Computed values

Formula & Space group & Case & Method & IP [eV] \\
\hline
InScO3 & C2/m & (001) surface, 19.7 Å film & DFT-PBE & 6.46 \\
monoclinic GeSiO$_{4}$(1 0 0) & P2$_{1}$, No. 4 & 13.2 Å film & PBE+D3(BJ) & 6.82 \\